compound; symmetry; functional; average of the 8 shortest interatomic distances from the Ru site [Å]
Nb2RuMo; C2/m; DFT (r2SCAN); 2.760
Sc5Ru; C2/m; DFT (r2SCAN); 2.758